Simulation summary

Formula & Symmetry & Functional & Computed band-gap energy [eV] \\
\hline
CaY$_{4}$Ge$_{3}$O$_{13}$ & P6$_{3}$, No. 173 & hybrid DFT (HSE06) & 5.3 \\
cubic antiperovskite Ca$_{3}$PN & - & hybrid DFT (HSE06) & 1.6 \\